Calculated properties

PBEsol ΔSCF on r2SCAN+rVV10 geometries predicts that a surface Hf atom (bonded to 6 O, and to F of the adsorbate; 0.9 Å below the adsorbate-free surface's top heavy atom; one of 2 alike) beside intact adsorbed octafluorocyclobutane on bare, unpassivated (-111) surface of the monoclinic polymorph of HfO2 (θ = 0.76 nm⁻²) (remark: its lab check passed, but had no case like this; its calibration, in a metal, may not carry over; less sure for a transition metal in a compound) has a core-level Hf 4f7/2 binding energy (from the vacuum level of the adsorbate-free surface, calibrated to one measured line) of 21.21 eV.